Calculated properties

Within PBEsol+DMFT at 600 K with a fixed double counting, paramagnetic, Nb2Te (P4/nmm) is found to have a DMFT bandgap Eg in the PM phase of 0.0 eV, a DMFT mass enhancement of 1.10, a linear specific-heat coefficient γ (DMFT, per f.u.) of 7.0 mJ/(mol K²), a maximum instantaneous local moment along a single axis (DMFT) of 1.75 μ_B and a maximum persistent local moment μ_loc (one Cartesian component, paramagnetic DMFT) of 0.14 μ_B. La3Cr2N6 (I4/mmm) (double counting: following, bands: r2scan, kelvin: 600) was studied in r2SCAN+DMFT at 600 K, paramagnetic, where its DMFT bandgap Eg in the PM phase equals 0.0 eV, its DMFT mass enhancement equals 1.50, its linear specific-heat coefficient γ (DMFT, per f.u.) equals 26.7 mJ/(mol K²), its maximum persistent local moment μ_loc (one Cartesian component, paramagnetic DMFT) equals 0.70 μ_B and its maximum instantaneous local moment along a single axis (DMFT) equals 1.94 μ_B. Cr4S5 (Cmcm) (double counting: fixed, bands: pbesol, kelvin: 600) was studied in PBEsol+DMFT at 600 K with a fixed double counting, paramagnetic, where its DMFT bandgap Eg in the PM phase equals 0.0 eV, its maximum persistent local moment μ_loc (one Cartesian component, paramagnetic DMFT) equals 3.99 μ_B and its maximum instantaneous local moment along a single axis (DMFT) equals 4.10 μ_B. Ti2Mn3Si (R-3m) (double counting: fixed, bands: pbesol, kelvin: 600) was studied in PBEsol+DMFT at 600 K with a fixed double counting, paramagnetic, where its DMFT bandgap Eg in the PM phase equals 0.0 eV, its DMFT mass enhancement equals 1.80, its linear specific-heat coefficient γ (DMFT, per f.u.) equals 26.5 mJ/(mol K²), its maximum persistent local moment μ_loc (one Cartesian component, paramagnetic DMFT) equals 0.79 μ_B and its maximum instantaneous local moment along a single axis (DMFT) equals 2.18 μ_B. TiCr3Al2 (P-3m1) (double counting: fixed, bands: r2scan, kelvin: 600) was studied in r2SCAN+DMFT at 600 K with a fixed double counting, paramagnetic, where its DMFT bandgap Eg in the PM phase equals 0.0 eV, its long-lived local magnetic moment (DMFT) equals 2.33 μ_B and its instantaneous on-site magnetic moment m_inst (DMFT) equals 2.93 μ_B. Within PBEsol+DMFT at 600 K with a fixed double counting, paramagnetic, TiNb3PS5 (P21) (double counting: fixed, bands: pbesol, kelvin: 600) is found to have a DMFT bandgap Eg in the PM phase of 0.0 eV, a DMFT mass enhancement of 1.29, a linear specific-heat coefficient γ (DMFT, per f.u.) of 6.9 mJ/(mol K²), a maximum persistent local moment μ_loc (one Cartesian component, paramagnetic DMFT) of 0.32 μ_B and a maximum instantaneous local moment along a single axis (DMFT) of 1.68 μ_B. NbMn6Al6Si8 (I4mm) was studied in PBEsol+DMFT at 600 K with a fixed double counting, paramagnetic, where its DMFT bandgap Eg in the PM phase equals 0.0 eV, its DMFT mass enhancement equals 1.61, its linear specific-heat coefficient γ (DMFT, per f.u.) equals 32.4 mJ/(mol K²), its maximum instantaneous local moment along a single axis (DMFT) equals 1.87 μ_B and its maximum persistent local moment μ_loc (one Cartesian component, paramagnetic DMFT) equals 0.66 μ_B. LaCo4Ru (Cmmm) (double counting: fixed, bands: r2scan, kelvin: 600) was studied in r2SCAN+DMFT at 600 K with a fixed double counting, paramagnetic, where its DMFT bandgap Eg in the PM phase equals 0.0 eV, its maximum persistent local moment μ_loc (one Cartesian component, paramagnetic DMFT) equals 0.66 μ_B and its maximum instantaneous local moment along a single axis (DMFT) equals 1.55 μ_B. Within PBEsol+DMFT at 600 K with a fixed double counting, paramagnetic, spinel CuV2S4 (double counting: fixed, bands: pbesol, kelvin: 600) is found to have a DMFT bandgap Eg in the PM phase of 0.0 eV, a DMFT mass enhancement of 2.32, a linear specific-heat coefficient γ (DMFT, per f.u.) of 29.8 mJ/(mol K²), a maximum persistent local moment μ_loc (one Cartesian component, paramagnetic DMFT) of 1.31 μ_B and a maximum instantaneous local moment along a single axis (DMFT) of 2.13 μ_B. Measurements on CuV2S4 (spinel, Fd-3m) find a band gap of 0 eV (a metal, no gap). VPdGe (Pnma) (double counting: fixed, bands: r2scan, kelvin: 600) was studied in r2SCAN+DMFT at 600 K with a fixed double counting, paramagnetic, where its DMFT bandgap Eg in the PM phase equals 0.0 eV, its maximum persistent local moment μ_loc (one Cartesian component, paramagnetic DMFT) equals 0.97 μ_B and its maximum instantaneous local moment along a single axis (DMFT) equals 2.14 μ_B. TiTaFe4Ge2 (P4/mmm) (double counting: fixed, bands: pbesol, kelvin: 600) was studied in PBEsol+DMFT at 600 K with a fixed double counting, paramagnetic, where its DMFT bandgap Eg in the PM phase equals 0.0 eV, its DMFT mass enhancement equals 1.79, its linear specific-heat coefficient γ (DMFT, per f.u.) equals 31.3 mJ/(mol K²), its maximum persistent local moment μ_loc (one Cartesian component, paramagnetic DMFT) equals 0.45 μ_B and its maximum instantaneous local moment along a single axis (DMFT) equals 1.71 μ_B. Within PBEsol+DMFT at 600 K with a fixed double counting, paramagnetic, Fe4CoNiPd2Al8 (P4/mmm) is found to have a DMFT bandgap Eg in the PM phase of 0.0 eV, a DMFT mass enhancement of 1.67, a linear specific-heat coefficient γ (DMFT, per f.u.) of 41.7 mJ/(mol K²), a maximum instantaneous local moment along a single axis (DMFT) of 1.76 μ_B and a maximum persistent local moment μ_loc (one Cartesian component, paramagnetic DMFT) of 0.61 μ_B. Within PBEsol+DMFT at 600 K with a fixed double counting, paramagnetic, TiMoC2 (R-3m) is found to have a DMFT bandgap Eg in the PM phase of 0.0 eV, a DMFT mass enhancement of 1.09, a linear specific-heat coefficient γ (DMFT, per f.u.) of 3.4 mJ/(mol K²), a maximum instantaneous local moment along a single axis (DMFT) of 1.73 μ_B and a maximum persistent local moment μ_loc (one Cartesian component, paramagnetic DMFT) of 0.09 μ_B. Within r2SCAN+DMFT at 600 K with U = 8.4 eV, J = 1.03 eV and a fixed double counting, paramagnetic, Mn2NbSi (Fm-3m) (u: 8.4, j: 1.03, double counting: fixed, bands: r2scan, kelvin: 600) is found to have a DMFT bandgap Eg in the PM phase of 0.0 eV, a maximum persistent local moment μ_loc (one Cartesian component, paramagnetic DMFT) of 0.71 μ_B and a maximum instantaneous local moment along a single axis (DMFT) of 2.08 μ_B. Within PBEsol+DMFT at 600 K, paramagnetic, Rb7Ag8F24 (Pm-3m) (double counting: following, kelvin: 600) is found to have a DMFT bandgap Eg in the PM phase of 0.0 eV, a DMFT mass enhancement of 4.10, a linear specific-heat coefficient γ (DMFT, per f.u.) of 99.6 mJ/(mol K²), a maximum persistent local moment μ_loc (one Cartesian component, paramagnetic DMFT) of 0.72 μ_B and a maximum instantaneous local moment along a single axis (DMFT) of 0.98 μ_B. Within r2SCAN+DMFT at 600 K with a fixed double counting, paramagnetic, CaCo2Zn3 (P6/mmm) (double counting: fixed, bands: r2scan, kelvin: 600) is found to have a DMFT bandgap Eg in the PM phase of 0.0 eV, a maximum persistent local moment μ_loc (one Cartesian component, paramagnetic DMFT) of 0.40 μ_B and a maximum instantaneous local moment along a single axis (DMFT) of 1.32 μ_B.